Relaxed structures from a DFT study of an As vacancy near the interface of HfO2 on In-terminated InAs(001)

They can include metastable forms and reference structures, such as a clean host or a free molecule. Learned potentials proposed many of the starting structures, and made any amorphous part.

A periodic cell (As39H2Hf42In48O95, charge +1), relaxed in HSE06:
226
Lattice="12.2171 0 0 0 12.2171 0 -0.5656 0.4822 28.2393" pbc="T T T"
O 0.906 0.747 0.054
In 5.902 3.287 0.224
In 12.049 2.763 0.255
In 8.614 6.885 0.413
In 9.301 11.885 0.46
In 2.867 0.107 0.755
In 2.745 6.526 0.769
As 10.663 7.954 1.623
As 1.218 4.62 1.735
As 7.39 4.891 1.727
As 7.367 10.772 1.798
As 10.387 1.602 1.852
As 4.574 1.68 1.93
As 4.535 8.016 1.863
As 1.315 10.687 2.05
In 11.898 6.21 3.205
In 2.902 3.222 3.26
In 8.871 3.271 3.268
In 9.03 9.268 3.256
In 5.982 0.105 3.426
In 12.003 0.123 3.375
In 5.901 6.325 3.362
In 2.909 9.255 3.502
As 1.367 1.685 4.817
As 10.458 4.701 4.827
As 4.361 4.762 4.843
As 1.283 7.652 4.825
As 7.474 1.695 4.891
As 7.501 7.796 4.856
As 10.456 10.818 4.875
As 4.443 10.825 4.959
In 5.896 3.223 6.346
In 12.038 3.184 6.332
In 12.031 9.259 6.315
In 2.849 0.143 6.364
In 8.979 0.138 6.412
In 2.802 6.203 6.395
In 8.958 6.225 6.368
In 5.997 9.301 6.417
As 10.55 1.645 7.895
As 4.367 1.682 7.874
As 7.414 4.733 7.903
As 10.518 7.74 7.875
As 4.393 7.75 7.855
As 1.359 10.764 7.867
As 1.286 4.709 7.955
As 7.507 10.8 7.987
In 9.009 3.21 9.344
In 2.833 3.157 9.413
In 5.88 6.273 9.41
In 2.9 9.246 9.391
In -0.181 12.258 9.383
In 5.897 12.371 9.365
In 11.983 6.262 9.475
In 9.055 9.215 9.473
As 7.476 1.674 10.809
As 1.286 1.612 10.903
As 4.388 4.704 10.937
As 4.388 10.806 10.924
As 10.406 4.767 10.976
As 7.473 7.679 11.002
As 1.339 7.817 11.03
As 10.667 10.664 11
In 8.966 12.237 12.204
In 2.518 5.899 12.31
In 6.28 9.608 12.277
In 11.891 3.111 12.354
In 6.096 3.277 12.375
In 2.857 12.359 12.406
In 8.85 6.119 12.688
In -0.045 9.275 12.788
As 4.516 1.681 13.675
As 10.222 1.66 13.76
As 1.21 4.447 14.05
As 7.778 10.771 14.002
As 10.556 7.596 14.148
As 7.188 4.748 14.243
As 1.525 11.003 14.219
In 6.026 12.36 15.103
In 11.804 0.412 15.349
In 3.194 3.195 15.291
In 5.204 6.623 15.352
In 8.507 2.795 15.484
In 11.541 5.553 15.52
In 9.552 9.243 15.901
O 11.11 10.767 16.047
O 10.112 4.143 16.1
O 3.815 5.018 16.054
In 3.157 10.004 16.119
O 5.125 10.856 16.221
O 6.671 1.673 16.439
O 2.708 1.731 16.607
O -0.156 1.969 16.802
H 8.123 9.402 16.837
O 9.395 1.748 17.177
O 1.55 9.298 17.353
O 10.859 8.382 17.559
O 11.793 5.402 17.679
O 5.564 6.431 17.681
O 8.444 6.586 17.652
Hf 10.704 3.241 17.819
O 4.102 9.118 17.803
Hf -0.264 10.179 17.795
Hf 1.457 1.737 18.044
Hf 3.904 5.324 18.058
Hf 5.697 10.389 18.2
Hf 5.836 1.834 18.269
O 4.705 3.391 18.263
O 0.79 11.96 18.296
Hf 10.228 6.722 18.532
O 7.528 11.422 18.526
O 4.903 12.303 18.496
O 2.279 3.921 18.568
O 10.102 10.917 18.602
O 2.306 6.557 18.71
Hf 9.063 0.533 18.796
Hf 7.06 6.833 18.968
O 6.921 8.914 18.994
O 9.746 4.618 19.129
Hf 2.57 8.688 19.127
O 0.098 3.113 19.193
O 7.551 2.054 19.26
Hf 0.782 5.184 19.436
O 10.023 2.15 19.636
O 2.594 1.3 19.684
O 0.46 9.636 19.704
Hf 8.635 9.993 19.748
O 2.891 10.613 19.775
O 9.029 7.813 19.873
O 11.762 6.889 19.973
O 4.359 5.124 20.063
O 7.24 5.109 20.066
Hf 3.48 3.256 20.232
O 4.317 7.955 20.197
O 5.338 10.48 20.239
Hf 8.458 3.532 20.317
O 5.047 1.92 20.407
Hf 1.226 11.528 20.441
Hf 4.234 12.155 20.463
O 11.733 12.547 20.582
O 9.007 11.876 20.727
O 2.134 4.926 20.993
Hf 11.528 2.401 21.106
O 1.83 7.877 21.116
Hf -0.068 8.437 21.29
O 10.216 9.561 21.251
O -0.297 4.559 21.391
Hf 3.461 6.523 21.421
O 6.866 7.334 21.481
Hf 5.605 8.931 21.513
O 7.664 9.793 21.704
O 1.21 2.54 21.846
O 2.648 12.195 21.839
O 5.794 12.376 21.908
O 6.963 3.316 22.014
O 9.716 3.267 21.976
O 8.87 5.878 22.042
Hf 8.862 7.976 22.019
Hf 10.562 11.536 22.095
O 0.393 10.473 22.181
O 3.723 2.92 22.27
Hf 6.895 5.332 22.33
O 4.991 5.633 22.523
Hf 5.506 1.986 22.6
O 11.159 1.193 22.704
O 10.845 7.467 22.655
Hf 10.55 5.114 22.811
O 4.222 8.075 22.785
Hf 1.404 4.486 22.883
Hf 2.319 1.481 23.238
O 5.569 10.129 23.237
Hf 7.134 11.435 23.187
O 2.72 5.905 23.307
O 9.019 12.273 23.409
O 0.071 5.65 23.831
Hf 9.832 1.958 23.998
O 8.596 8.079 23.98
O 4.083 1.081 24.1
O 6.691 1.087 24.093
O 11.079 3.532 24.127
O 10.835 10.653 24.058
O 1.879 3.189 24.324
O 6.866 5.36 24.34
O 1.009 0.443 24.357
Hf 4.51 6.173 24.431
Hf 0.715 10.614 24.393
Hf 4.254 9.274 24.567
O 9.823 5.755 24.681
O 0.368 8.606 24.708
O 2.737 10.602 24.723
Hf 10.581 7.842 24.81
O 8.378 3.034 24.899
O 7.746 10.553 24.975
O 5.749 7.837 25.068
O 3.178 7.671 25.265
O 4.124 4.568 25.42
O 10.633 0.958 25.534
Hf 11.574 4.825 25.718
Hf 7.472 8.593 25.73
Hf 9.605 11.215 25.673
Hf 8.25 4.886 25.884
Hf 7.002 1.834 25.965
O 9.688 9.145 26.044
Hf 3.905 12.268 26.006
Hf 1.337 7.387 26.11
O 5.033 10.445 26.067
O 1.362 5.356 26.188
O 11.523 6.833 26.249
Hf 0.346 1.022 26.305
Hf 2.538 3.693 26.294
O 0.225 11.129 26.338
O 2.425 1.465 26.483
O 0.256 3.139 26.581
O 8.086 6.767 26.623
O 8.222 0.502 26.666
O 5.284 1.258 26.693
O 6.9 3.65 26.974
O 10.027 4.355 26.966
H 2.881 6.724 27.417
O 6.918 8.903 27.671
O 10.089 11.175 27.684
O 0.996 8.454 27.762
O 3.505 11.507 27.868
O 3.392 4.073 27.987
In -0.392 10.035 28.19
In 5.178 10.116 28.218

A periodic cell (As39H2Hf42In48O95, net moment 1 μB), relaxed in HSE06:
226
Lattice="12.2171 0 0 0 12.2171 0 -0.5656 0.4822 28.2393" pbc="T T T"
O 0.916 0.748 0.055
In 5.902 3.281 0.231
In 12.062 2.759 0.264
In 8.611 6.887 0.416
In 9.303 11.883 0.458
In 2.867 0.1 0.767
In 2.755 6.52 0.766
As 10.665 7.95 1.625
As 1.229 4.616 1.741
As 7.394 4.885 1.73
As 7.371 10.765 1.799
As 10.393 1.594 1.856
As 4.576 1.673 1.939
As 4.543 8.004 1.87
As 1.314 10.675 2.053
In 11.906 6.207 3.214
In 2.905 3.213 3.281
In 8.872 3.262 3.277
In 9.03 9.257 3.269
In 5.981 0.09 3.435
In 12.003 0.108 3.389
In 5.907 6.306 3.381
In 2.907 9.238 3.509
As 1.373 1.665 4.828
As 10.464 4.691 4.828
As 1.288 7.639 4.84
As 7.475 1.68 4.896
As 4.368 4.744 4.867
As 7.51 7.776 4.87
As 10.462 10.799 4.891
As 4.446 10.801 4.963
In 12.04 3.171 6.339
In 2.855 0.117 6.382
In 8.975 0.118 6.424
In 5.89 3.181 6.378
In 2.819 6.203 6.422
In 8.982 6.215 6.393
In 12.031 9.235 6.351
In 5.983 9.264 6.437
As 4.374 1.623 7.909
As 10.558 1.621 7.897
As 7.423 4.71 7.899
As 4.392 7.739 7.904
As 10.532 7.718 7.924
As 1.376 10.735 7.891
As 1.289 4.694 7.951
As 7.503 10.771 7.984
In 9.012 3.186 9.344
In 2.823 3.131 9.409
In 5.894 6.226 9.438
In -0.172 12.234 9.396
In 5.873 12.266 9.422
In -0.176 6.253 9.524
In 9.025 9.197 9.501
In 2.912 9.251 9.477
As 7.485 1.611 10.784
As 1.284 1.591 10.915
As 4.34 4.68 10.906
As 10.424 4.74 10.962
As 7.423 7.706 11.02
As 10.678 10.63 11.007
As 1.404 7.759 11.1
As 4.456 10.699 11.054
In 8.957 12.182 12.199
In 6.064 3.234 12.271
In 11.9 3.106 12.373
In 2.886 12.328 12.383
In 2.797 6.088 12.583
In 8.882 6.176 12.598
In 6.022 9.208 12.722
In -0.027 9.232 12.793
As 4.507 1.69 13.672
As 10.16 1.671 13.74
As 1.183 4.478 14.024
As 7.752 10.763 13.994
As 7.223 4.726 14.11
As 10.524 7.61 14.174
As 1.486 11.056 14.215
In 4.968 6.202 14.56
In 6.038 12.382 15.094
In 11.753 0.455 15.347
In 3.095 3.167 15.268
In 8.475 2.773 15.509
In 11.5 5.521 15.501
In 9.438 9.384 15.784
O 3.891 4.987 15.984
O 10.043 4.141 16.12
O 11.065 10.81 16.051
In 3.095 10.204 16.183
O 5.114 10.903 16.224
O 6.691 1.713 16.431
O 2.718 1.698 16.615
O -0.154 2.012 16.791
H 8.185 9.339 16.964
O 9.413 1.725 17.186
O 1.531 9.338 17.346
O 10.876 8.394 17.567
O 11.772 5.393 17.668
O 8.449 6.577 17.672
Hf 10.692 3.252 17.831
O 5.562 6.473 17.787
O 4.075 9.175 17.781
Hf -0.311 10.166 17.78
Hf 1.449 1.742 18.043
Hf 3.958 5.373 18.001
O 4.722 3.423 18.249
Hf 5.695 10.397 18.205
Hf 5.836 1.855 18.266
O 0.78 11.982 18.3
O 2.284 3.935 18.532
Hf 10.231 6.748 18.512
O 7.527 11.429 18.528
O 4.905 12.321 18.487
O 10.104 10.936 18.628
O 2.313 6.577 18.667
Hf 9.062 0.538 18.809
Hf 7.064 6.836 18.989
O 6.901 8.927 19.044
O 9.74 4.619 19.146
Hf 2.561 8.706 19.106
O 0.098 3.126 19.199
O 7.552 2.066 19.254
Hf 0.801 5.197 19.397
O 10.022 2.156 19.643
O 2.597 1.329 19.678
O 0.45 9.647 19.697
Hf 8.631 9.997 19.751
O 2.882 10.636 19.759
O 9.047 7.838 19.879
O 4.346 5.157 20.038
O 11.773 6.889 19.962
O 7.231 5.104 20.092
Hf 3.493 3.295 20.192
O 4.295 7.992 20.195
O 5.325 10.509 20.237
Hf 8.457 3.539 20.323
O 5.053 1.943 20.387
Hf 1.21 11.533 20.427
Hf 4.22 12.183 20.452
O 11.722 12.556 20.592
O 8.991 11.884 20.749
O 2.128 4.932 20.973
Hf 11.523 2.418 21.111
O 1.825 7.884 21.106
Hf -0.073 8.437 21.273
O 10.212 9.576 21.265
O -0.301 4.567 21.403
Hf 3.459 6.537 21.403
O 6.865 7.342 21.482
Hf 5.605 8.947 21.495
O 7.659 9.802 21.708
O 2.635 12.208 21.829
O 1.191 2.548 21.858
O 5.787 12.396 21.899
O 6.961 3.32 22.028
O 9.71 3.276 21.986
Hf 8.861 7.985 22.02
O 8.869 5.89 22.05
Hf 10.558 11.544 22.099
O 3.711 2.923 22.243
O 0.39 10.479 22.181
Hf 6.893 5.339 22.328
O 4.986 5.63 22.509
Hf 5.495 2.002 22.595
O 11.148 1.204 22.708
O 10.846 7.473 22.655
Hf 10.549 5.122 22.815
O 4.234 8.076 22.78
Hf 1.401 4.496 22.87
Hf 2.313 1.492 23.228
O 5.56 10.146 23.224
Hf 7.129 11.447 23.174
O 2.716 5.919 23.289
O 9.017 12.275 23.433
O 0.072 5.653 23.839
Hf 9.831 1.967 24.006
O 8.597 8.085 23.982
O 4.079 1.097 24.097
O 6.683 1.094 24.089
O 11.07 3.541 24.139
O 10.838 10.66 24.063
O 1.879 3.203 24.317
O 6.857 5.372 24.342
O 1.006 0.45 24.352
Hf 4.508 6.184 24.414
Hf 0.717 10.62 24.384
Hf 4.257 9.282 24.558
O 9.82 5.766 24.687
O 0.369 8.615 24.711
O 2.741 10.613 24.712
Hf 10.581 7.85 24.809
O 8.37 3.041 24.899
O 7.736 10.556 24.967
O 5.748 7.847 25.064
O 3.174 7.681 25.254
O 4.115 4.583 25.407
O 10.633 0.964 25.541
Hf 11.571 4.832 25.724
Hf 7.47 8.598 25.728
Hf 9.594 11.222 25.661
Hf 8.245 4.892 25.884
Hf 6.997 1.838 25.96
O 9.684 9.153 26.041
Hf 3.9 12.274 26
Hf 1.338 7.392 26.108
O 5.028 10.45 26.066
O 1.359 5.362 26.197
Hf 0.349 1.023 26.303
Hf 2.537 3.7 26.286
O 11.522 6.843 26.251
O 0.243 11.134 26.339
O 2.425 1.472 26.472
O 0.255 3.143 26.584
O 8.079 6.771 26.626
O 8.216 0.506 26.664
O 5.28 1.261 26.691
O 6.894 3.652 26.973
O 10.02 4.362 26.967
H 2.888 6.731 27.41
O 6.917 8.907 27.67
O 10.092 11.181 27.674
O 1.001 8.455 27.762
O 3.502 11.512 27.864
O 3.399 4.071 27.978
In -0.39 10.038 28.184
In 5.174 10.118 28.218

A periodic cell (As39H2Hf42In48O95, charge -1), relaxed in HSE06:
226
Lattice="12.2171 0 0 0 12.2171 0 -0.5656 0.4822 28.2393" pbc="T T T"
O 0.926 0.745 0.053
In 5.901 3.274 0.233
In 12.076 2.752 0.271
In 8.608 6.885 0.417
In 9.303 11.88 0.456
In 2.867 0.089 0.779
In 2.758 6.511 0.763
As 10.665 7.945 1.623
As 1.234 4.61 1.745
As 7.392 4.878 1.729
As 7.373 10.76 1.798
As 10.396 1.588 1.854
As 4.576 1.666 1.942
As 4.547 7.992 1.867
As 1.31 10.662 2.054
In 11.907 6.202 3.219
In 2.906 3.204 3.295
In 8.869 3.251 3.28
In 9.029 9.247 3.275
In 5.981 0.079 3.441
In 11.998 0.094 3.396
In 5.906 6.292 3.39
In 2.905 9.219 3.509
As 1.373 1.646 4.829
As 10.463 4.68 4.822
As 1.289 7.626 4.848
As 7.477 1.667 4.899
As 4.37 4.729 4.88
As 7.507 7.765 4.871
As 10.462 10.784 4.899
As 4.447 10.778 4.955
In 12.035 3.155 6.338
In 5.886 3.153 6.4
In 2.825 6.196 6.441
In 8.983 6.203 6.396
In 5.975 9.244 6.45
In 12.029 9.217 6.371
In 2.855 12.303 6.383
In 8.965 12.315 6.438
As 4.386 1.563 7.912
As 10.556 1.603 7.896
As 1.283 4.674 7.941
As 7.419 4.702 7.895
As 4.392 7.73 7.926
As 10.519 7.705 7.933
As 1.389 10.707 7.902
As 7.495 10.749 7.993
In 9.002 3.171 9.34
In 2.826 3.09 9.376
In -0.167 12.212 9.394
In -0.177 6.237 9.523
In 5.913 6.222 9.467
In 8.989 9.158 9.531
In 2.936 9.254 9.533
In 5.845 12.189 9.478
As 7.471 1.592 10.767
As 1.285 1.573 10.909
As 4.314 4.651 10.852
As 10.42 4.722 10.953
As 10.677 10.606 10.996
As 1.411 7.714 11.099
As 7.361 7.749 11.077
As 4.511 10.607 11.162
In 6.039 3.23 12.235
In 8.974 12.186 12.173
In 11.886 3.08 12.369
In 2.907 12.298 12.354
In 2.808 6.04 12.603
In 8.867 6.186 12.56
In -0.028 9.191 12.779
In 5.906 8.952 13.101
As 4.478 1.709 13.664
As 10.146 1.665 13.744
As 7.699 10.806 13.928
As 1.133 4.464 14.012
As 7.19 4.74 14.065
As 10.483 7.636 14.176
As 1.487 11.047 14.194
In 4.928 6.257 14.451
In 6.026 12.417 15.084
In 11.773 0.463 15.331
In 3.09 3.225 15.257
In 8.456 2.804 15.493
In 11.468 5.538 15.484
In 9.349 9.545 15.638
O 3.901 5.04 15.985
O 11.057 10.828 16.043
O 10.022 4.153 16.126
In 3.111 10.199 16.154
O 5.125 10.926 16.227
O 6.684 1.741 16.432
O 2.726 1.746 16.609
O -0.157 2.015 16.792
H 8.3 9.314 16.989
O 9.403 1.739 17.183
O 1.545 9.358 17.338
O 10.939 8.379 17.616
O 11.769 5.391 17.665
O 8.458 6.573 17.684
Hf 10.69 3.257 17.824
O 5.569 6.49 17.825
O 4.084 9.184 17.774
Hf -0.322 10.148 17.758
Hf 1.455 1.756 18.033
Hf 3.968 5.393 17.991
Hf 5.699 10.409 18.2
Hf 5.837 1.871 18.263
O 4.729 3.444 18.257
O 0.794 11.997 18.302
O 2.29 3.949 18.533
Hf 10.244 6.754 18.511
O 7.536 11.434 18.517
O 4.913 12.334 18.489
O 10.116 10.949 18.629
O 2.316 6.591 18.667
Hf 9.068 0.546 18.796
Hf 7.081 6.846 19.003
O 6.91 8.939 19.039
Hf 2.565 8.721 19.094
O 0.101 3.133 19.198
O 9.744 4.614 19.156
O 7.551 2.068 19.256
Hf 0.806 5.204 19.386
O 10.026 2.154 19.643
O 2.602 1.339 19.672
O 0.462 9.659 19.689
Hf 8.643 10.004 19.738
O 2.895 10.644 19.759
O 9.055 7.846 19.883
O 4.345 5.17 20.048
O 11.78 6.882 19.976
O 7.236 5.105 20.104
Hf 3.496 3.312 20.19
O 4.296 8.007 20.197
O 5.335 10.52 20.236
Hf 8.461 3.538 20.323
O 5.053 1.956 20.392
Hf 1.215 11.547 20.398
Hf 4.224 12.194 20.449
O 11.724 12.563 20.595
O 8.992 11.888 20.747
O 2.124 4.944 20.972
Hf 11.525 2.426 21.106
O 1.829 7.897 21.107
Hf -0.068 8.446 21.262
O 10.218 9.585 21.262
O -0.302 4.566 21.412
Hf 3.458 6.549 21.399
O 6.869 7.351 21.476
Hf 5.608 8.956 21.49
O 7.664 9.809 21.708
O 2.637 12.219 21.821
O 1.194 2.555 21.856
O 5.792 12.405 21.897
O 6.961 3.325 22.037
O 9.709 3.281 21.989
Hf 8.866 7.997 22.017
O 8.872 5.902 22.058
Hf 10.564 11.552 22.091
O 3.71 2.936 22.246
O 0.393 10.488 22.178
Hf 6.896 5.346 22.323
O 4.99 5.645 22.509
Hf 5.494 2.01 22.593
O 11.152 1.214 22.708
O 10.85 7.486 22.656
Hf 10.55 5.129 22.816
O 4.237 8.086 22.78
Hf 1.402 4.502 22.867
Hf 2.314 1.497 23.221
O 5.564 10.156 23.223
Hf 7.135 11.453 23.163
O 2.719 5.926 23.288
O 9.021 12.282 23.433
O 0.073 5.659 23.841
Hf 9.833 1.972 24.003
O 8.599 8.091 23.982
O 4.079 1.102 24.095
O 6.684 1.099 24.087
O 11.068 3.548 24.143
O 10.84 10.664 24.06
O 1.008 0.454 24.348
O 1.877 3.207 24.316
O 6.858 5.377 24.342
Hf 4.51 6.19 24.412
Hf 0.72 10.624 24.37
Hf 4.26 9.289 24.554
O 9.821 5.773 24.689
O 0.373 8.621 24.711
O 2.744 10.619 24.708
Hf 10.585 7.855 24.805
O 8.372 3.044 24.899
O 7.739 10.561 24.962
O 5.751 7.854 25.062
O 3.177 7.688 25.253
O 4.114 4.589 25.405
O 10.637 0.969 25.538
Hf 11.568 4.836 25.727
Hf 7.475 8.604 25.726
Hf 9.598 11.227 25.655
Hf 8.244 4.896 25.883
Hf 6.999 1.84 25.957
O 9.687 9.157 26.039
Hf 3.9 12.279 25.997
Hf 1.34 7.394 26.105
O 5.03 10.454 26.065
O 1.358 5.364 26.198
Hf 0.353 1.022 26.299
Hf 2.537 3.702 26.282
O 11.524 6.849 26.25
O 0.245 11.136 26.333
O 2.427 1.477 26.463
O 0.253 3.144 26.585
O 8.078 6.775 26.625
O 8.218 0.509 26.662
O 5.281 1.264 26.69
O 6.893 3.654 26.97
O 10.017 4.369 26.966
H 2.89 6.73 27.404
O 6.919 8.909 27.669
O 10.095 11.184 27.669
O 1.006 8.454 27.76
O 3.5 11.514 27.861
O 3.4 4.069 27.975
In -0.389 10.037 28.178
In 5.173 10.116 28.218

A periodic cell (As39H2Hf42In48O95, charge -1), relaxed in HSE06:
226
Lattice="12.2171 0 0 0 12.2171 0 -0.5656 0.4822 28.2393" pbc="T T T"
O 0.904 0.739 0.056
In 5.896 3.26 0.216
In 12.041 2.754 0.27
In 8.607 6.88 0.412
In 9.286 11.883 0.45
In 2.854 0.093 0.762
In 2.744 6.511 0.768
As 10.659 7.946 1.613
As 1.21 4.613 1.733
As 7.377 4.877 1.714
As 7.36 10.765 1.792
As 10.373 1.587 1.851
As 4.563 1.667 1.929
As 4.534 8 1.855
As 1.299 10.666 2.043
In 11.888 6.201 3.201
In 9.017 9.251 3.25
In 2.887 3.208 3.262
In 8.853 3.257 3.262
In 5.966 0.085 3.424
In 11.985 0.099 3.373
In 5.89 6.304 3.361
In 2.892 9.226 3.492
As 1.348 1.663 4.801
As 4.342 4.75 4.835
As 10.447 4.682 4.805
As 1.269 7.631 4.818
As 7.489 7.775 4.844
As 7.461 1.673 4.876
As 4.43 10.789 4.938
As 10.435 10.797 4.868
In 5.874 3.194 6.332
In 12.017 3.161 6.325
In 12.001 9.227 6.316
In 2.826 12.316 6.34
In 8.956 0.114 6.414
In 2.782 6.183 6.406
In 8.95 6.201 6.358
In 5.969 9.265 6.418
As 4.335 1.645 7.824
As 1.332 10.736 7.839
As 10.53 1.623 7.881
As 1.252 4.683 7.937
As 7.405 4.697 7.863
As 4.369 7.728 7.858
As 10.509 7.694 7.87
As 7.48 10.768 7.971
In 8.982 3.184 9.344
In 5.863 12.357 9.34
In 2.795 3.107 9.38
In 5.843 6.192 9.39
In 2.83 9.2 9.401
In 12.012 12.222 9.374
In 11.981 6.234 9.513
In 9.031 9.169 9.457
As 7.46 1.625 10.791
As 1.251 1.58 10.883
As 4.359 4.601 10.852
As 4.309 10.828 10.878
As 10.357 4.746 10.971
As 7.435 7.625 10.962
As 1.355 7.728 11.031
As 10.641 10.621 10.967
In 6.253 9.63 12.121
In 8.941 12.183 12.198
In 11.836 3.066 12.344
In 6.087 3.259 12.347
In 2.854 6.059 12.446
In 2.797 12.357 12.457
In 8.786 6.076 12.724
In 0.006 9.284 12.745
As 4.495 1.691 13.698
As 10.17 1.612 13.765
As 1.188 4.439 13.904
As 7.711 10.676 13.931
As 10.565 7.582 14.097
As 7.052 4.777 14.25
As 1.547 10.934 14.253
In 3.95 6.857 14.869
In 5.991 12.28 15.067
In 11.841 0.366 15.283
In 3.131 3.271 15.266
In 8.468 2.825 15.448
In 11.568 5.509 15.433
In 9.606 9.191 15.901
In 3.39 9.462 15.982
O 11.136 10.738 16.044
O 10.116 4.144 16.072
O 3.565 5.176 16.087
O 5.215 10.743 16.227
O 6.743 1.528 16.415
O 2.706 1.783 16.58
O -0.174 1.934 16.797
H 8.183 9.477 16.808
O 9.376 1.798 17.192
O 1.618 9.231 17.385
O 11.823 5.413 17.637
O 10.907 8.374 17.559
O 8.499 6.619 17.67
Hf 10.711 3.252 17.787
Hf -0.17 10.158 17.758
O 4.967 3.455 17.858
O 5.587 6.439 17.92
Hf 1.458 1.743 18.001
O 4.188 9.114 17.958
Hf 4.068 5.23 18.098
Hf 5.881 1.829 18.197
Hf 5.741 10.395 18.189
O 0.809 11.942 18.277
Hf 10.274 6.724 18.523
O 4.919 12.301 18.497
O 2.351 3.815 18.612
O 10.147 10.931 18.6
O 7.57 11.445 18.564
O 2.376 6.517 18.747
Hf 9.1 0.538 18.779
Hf 7.124 6.868 19.013
O 7.005 8.944 19.011
O 9.759 4.615 19.125
Hf 2.622 8.688 19.143
O 0.109 3.146 19.173
O 7.549 2.054 19.278
Hf 0.866 5.238 19.323
O 2.509 1.189 19.677
O 10.051 2.155 19.651
O 0.459 9.662 19.71
Hf 8.698 10.018 19.75
O 9.129 7.833 19.907
O 2.918 10.579 19.863
O -0.383 6.861 19.972
O 4.293 4.914 20.137
O 7.274 5.12 20.118
Hf 8.472 3.525 20.31
O 4.368 7.9 20.254
O 5.373 10.476 20.266
O 4.902 1.983 20.392
Hf 3.211 3.166 20.445
Hf 1.265 11.582 20.396
Hf 4.262 12.145 20.447
O 11.757 0.354 20.593
O 9.048 11.897 20.739
O 2.048 4.996 21.022
Hf 11.551 2.436 21.081
O 1.864 7.9 21.14
Hf -0.03 8.454 21.273
O 10.249 9.603 21.292
Hf 3.471 6.489 21.411
O -0.305 4.5 21.5
O 6.911 7.357 21.482
Hf 5.618 8.934 21.53
O 1.372 2.58 21.725
O 7.692 9.813 21.734
O 2.689 12.244 21.857
O 5.851 12.426 21.851
O 6.971 3.321 22.016
O 9.703 3.26 21.995
Hf 8.895 8.007 22.03
O 8.884 5.906 22.085
Hf 10.611 11.568 22.088
O 0.432 10.502 22.196
Hf 6.914 5.345 22.309
O 3.751 2.982 22.434
O 5.018 5.678 22.523
Hf 5.523 2.015 22.578
O 11.241 1.254 22.716
O 10.871 7.484 22.661
Hf 10.546 5.125 22.845
O 4.237 8.09 22.82
Hf 1.386 4.53 22.926
Hf 7.165 11.448 23.139
O 5.575 10.178 23.241
Hf 2.345 1.481 23.268
O 2.736 5.914 23.32
O 9.051 12.31 23.394
O 0.065 5.691 23.878
Hf 9.844 1.983 23.972
O 8.622 8.09 23.998
O 4.085 1.043 24.124
O 6.696 1.109 24.071
O 10.858 10.683 24.06
O 11.068 3.563 24.174
O 1.807 3.181 24.335
O 6.861 5.364 24.344
O 1.03 0.442 24.375
Hf 4.537 6.191 24.433
Hf 0.732 10.618 24.376
Hf 4.272 9.287 24.568
O 9.823 5.775 24.718
O 0.386 8.616 24.72
Hf 10.601 7.848 24.817
O 2.749 10.601 24.751
O 8.393 3.045 24.905
O 7.777 10.575 24.948
O 5.776 7.859 25.072
O 3.203 7.679 25.287
O 4.112 4.581 25.416
O 10.641 0.979 25.527
Hf 7.496 8.623 25.729
Hf 9.627 11.239 25.661
Hf 11.564 4.841 25.759
Hf 7.006 1.838 25.944
Hf 8.239 4.898 25.884
O 9.714 9.165 26.046
Hf 3.912 12.268 26.018
Hf 1.353 7.393 26.112
O 5.055 10.457 26.081
O 1.364 5.362 26.2
Hf 0.346 1.029 26.302
Hf 2.537 3.699 26.294
O 11.532 6.853 26.278
O 0.218 11.139 26.338
O 2.431 1.476 26.488
O 0.252 3.148 26.608
O 8.079 6.779 26.624
O 8.225 0.513 26.656
O 5.294 1.265 26.701
O 6.889 3.652 26.963
O 10.015 4.371 26.998
H 2.888 6.716 27.42
O 6.936 8.917 27.674
O 10.088 11.189 27.682
O 1.013 8.459 27.764
O 3.5 11.502 27.878
O 3.386 4.073 27.99
In -0.396 10.034 28.169
In 5.178 10.11 28.22
